Formula, System, Method, Remark, Result
InAs (F-43m) with Ge on 6.25% of the In sites (1.1×10²¹ cm⁻³), "periodic array of neutral dopants, at the undoped r2SCAN+rVV10 lattice, no spin-orbit coupling", TASK on r2SCAN geometries, not checked against measurements, doping-induced shift of the lowest level of the split conduction band edge -0.336 eV; lowest-sublevel spectral weight of the split conduction band minimum (CBM) 89 %; dopant-induced shift of the second-lowest CBM sublevel 1.414 eV; spectral weight of the second-lowest level of the split conduction band edge 10 %
amorphous SiO2 with a surface F density of 4.1 nm⁻², "reaction RuO4 → RuO4* (with its Ru=O added across a bond of the surface's Si, which opens), 1.45 nm² supercell", rev-vdW-DF2//r2SCAN+rVV10, r2SCAN+rVV10 missed its lab check on barriers; a higher saddle may lie on the way; an unconfirmed saddle; one patch of a glass that a learned potential made; the slab has a lower form, barrier height measured from the adsorbed state 1.01 eV; TS energy relative to separated reactants 0.61 eV
"W (110), bare", "H2 adsorbed on a full inhibitor layer of butylphosphonic acid (bound by BuPO3H2 → PC4H10O3* + ½ H2; 5.4 per nm²), surface cell area 1.48 nm², p = 10 Pa", transition-state theory on rev-vdW-DF2//r2SCAN+rVV10, r2SCAN+rVV10 missed its lab check on layers' densities and losses, "log10 of the equilibrium fractional coverage by the intact molecule at 250 °C, ignoring reactions -11.4"
a-InGaZnO (In:Ga:Zn = 2:1:3), "O atom (bonded to 4 Zn at 1.92 to 2.00 Å), undefected host, quenched structure no. 2", LAK on r2SCAN geometries, such values missed their lab check; a learned potential made the glass, C_Q(¹⁷O) 2.00 MHz